Simulation summary

monoclinic YBa2SrTe4 (space group P2/m, #10) | PBEsol | lowest optical phonon at the zone centre (negative if imaginary) 48.79 cm⁻¹
Cs2NaCoC6N6 (space group Fm-3m) | PBEsol | lowest optical phonon at the zone centre (negative if imaginary) -68.98 cm⁻¹
monoclinic ZnCd4SeTe4 (space group Cm, #8) | PET-MAD-S 1.6 (machine-learned potential) | lowest optical phonon at the zone centre (negative if imaginary) 30.67 cm⁻¹
tetragonal CuV5Si2 (space group P-4m2, #115) | PET-OMat-S (machine-learned potential) | lowest optical phonon at the zone centre (negative if imaginary) 109.0 cm⁻¹
monoclinic CoNb2Sb (space group P21/m, #11) | HSE06 (remark: doubtful) | lowest optical phonon at the zone centre (negative if imaginary) 84.35 cm⁻¹
tetragonal Al3PtFe2 (space group P4/mmm, #123) | PBEsol | lowest optical phonon at the zone centre (negative if imaginary) 109.5 cm⁻¹
orthorhombic NbMo3CN3 (space group Amm2, #38) | PET-OMat-S (machine-learned potential) | lowest optical phonon at the zone centre (negative if imaginary) 58.51 cm⁻¹
monoclinic Cr3Ti5C2N2 (space group C2, #5) | PET-OMat-S (machine-learned potential) | lowest optical phonon at the zone centre (negative if imaginary) -50.76 cm⁻¹
GaSeO (space group P1) | MACE-MPA-0 (machine-learned potential) (remark: doubtful) | lowest optical phonon at the zone centre (negative if imaginary) 50.09 cm⁻¹
rhombohedral Co8TaY3 (space group R3m, #160) | SevenNet-l3i5 (machine-learned potential) | lowest optical phonon at the zone centre (negative if imaginary) 40.76 cm⁻¹
tetragonal PdSrSb3 (space group I4mm, #107) | PET-OMat-S (machine-learned potential) | lowest optical phonon at the zone centre (negative if imaginary) 42.01 cm⁻¹
PbWO4 (space group I41/amd) | vdW-DF2 | lowest optical phonon at the zone centre (negative if imaginary) 41.81 cm⁻¹
orthorhombic FeRe5 (space group Cmmm, #65) | PET-OMat-S (machine-learned potential) | lowest optical phonon at the zone centre (negative if imaginary) 91.53 cm⁻¹
hexagonal Sn3NiRh2La3 (space group P-62m, #189) | PBEsol | lowest optical phonon at the zone centre (negative if imaginary) 84.96 cm⁻¹
tetragonal Ga3NiSr (space group I4mm, #107) | PET-OMat-S (machine-learned potential) | lowest optical phonon at the zone centre (negative if imaginary) 81.09 cm⁻¹
orthorhombic NiEu (space group Cmcm, #63) | PET-OMat-S (machine-learned potential) | lowest optical phonon at the zone centre (negative if imaginary) 83.80 cm⁻¹